Calculated properties

ordered SnS0.4Se0.4Te0.2 [R3m, rhombohedral] was studied in TM (remark: doubtful: the gap is so narrow that the bands may be inverted), where its mean electron effective mass equals 0.12 m_e.
Within HISS, Hf4PtPd [P4/mmm, tetragonal] is found to have a lowest optical phonon at the zone centre (negative if imaginary) of 54.15 cm⁻¹.
Within r2SCAN, Y3ZnCu2 [P4/mmm, tetragonal] is found to have a density of 5.944 g/cm³, a mean distance to the nearest neighbour of 3.008 Å, a lattice constant a of 3.490 Å, a lattice constant c of 10.53 Å and a mean distance from the Zn site to its 8 nearest neighbours of 3.072 Å.
Ti4RuCu3 [P4mm, tetragonal] was studied in r2SCAN, where its lowest optical phonon at the zone centre (negative if imaginary) equals 64.94 cm⁻¹.
Within RS-DDH, YScO3 [P21/m] is found to have a calculated smallest direct gap of 6.415 eV.
TlVF6 [R-3m] was studied in LDA, where its lowest optical phonon at the zone centre (negative if imaginary) equals -59.90 cm⁻¹.
Within HSE06, SrMgAg2 [R-3m, rhombohedral] is found to have an elastic Debye temperature of 201.9 K.
Within PBEsol, Y2O2Te [I4/mmm] (at 2.5 GPa) is found to have a volume of 18.1 Å³/atom.
Within PET-OMAD-S (machine-learned potential), SbSe5 [P2/m, monoclinic] is found to have a formation energy of -0.06 eV/atom.
Within PET-OMat-S (machine-learned potential), TiRuCoP2 [I-4m2] is found to have a lowest optical phonon at the zone centre (negative if imaginary) of 48.98 cm⁻¹.
Within HSE06, Mo2WB6 [R-3m] is found to have a calculated band gap of 0.00 eV.
Within PBEsol, SrPb5Si2Cl4 [C2/m, monoclinic] (remark: doubtful: it relaxed to a cell whose proportions differ from the given one's by over 8%) is found to have a volume of 29.5 Å³/atom.
Within r2SCAN, LuGaO3 [Imma, orthorhombic] (constrained to the LuAlO3 lattice) is found to have a calculated smallest direct gap of 5.094 eV.
Within PET-OMAD-S (machine-learned potential), SrPdSb [P-6m2] is found to have a volume of 26.2 Å³/atom.
GeSSe [P21/c] was studied in r²SCAN+D3(BJ), where its formation energy equals -0.37 eV/atom.
Within PBEsol, RuCuTi2 [Fm-3m] is found to have a formation energy of -0.37 eV/atom.
Within r²SCAN+D3(BJ), Rb2HfIBr5 [I4mm, tetragonal] is found to have a volume of 35.0 Å³/atom.
BaLa2ZnSe5 [I4/mcm, tetragonal] was studied in PBEsol, where its lowest optical phonon at the zone centre (negative if imaginary) equals 55.19 cm⁻¹.
SrNi2Si2N [Fmmm] was studied in HSE06, where its calculated band gap equals 0.00 eV.
ordered W0.5Mo0.5Al5 [P312, trigonal] was studied in HSE06, where its calculated band gap equals 0.00 eV.
Within GFN1-xTB (tight binding), Ge5C3 [R3m, rhombohedral] (remark: without LO-TO splitting) is found to have a highest zone-center phonon frequency of 1019 cm-1.
Sr2BiTaO6 [R-3] was studied in PBEsol, where its static dielectric constant equals 137.8.
Within MACE-MPA-0 (machine-learned potential), Ga7P2As4Sb [R3m, rhombohedral] is found to have a bulk modulus of 65 GPa.
Within PBEsol, V7Pt [I4/mmm, tetragonal] is found to have an elastic constant C33 of 368.1 GPa, an elastic constant C44 of 73.86 GPa, a Poisson's ratio (Hill average) of 0.329, a longitudinal speed of sound in a polycrystal of 6.186 km/s, a transverse speed of sound in a polycrystal of 3.123 km/s and an elastic Debye temperature of 442.6 K.